First-principles data

1. intermetallic MgCdPt₂In₂ in P4̄m2: PET-OMAD-S (machine-learned potential) Voigt–Reuss–Hill shear modulus 19.88 GPa, modulus of elasticity (Hill average) 55.61 GPa, elastic modulus C11 116.3 GPa, elastic modulus C12 78.85 GPa, elastic modulus C13 78.20 GPa, elastic modulus C33 118.9 GPa